Simulation summary

| compound | space group | method | net magnetic moment μ [Bohr magnetons per atom] |
|---|---|---|---|
| intermetallic Pt2Ni | #164 | r2SCAN+SOC | 0.56 |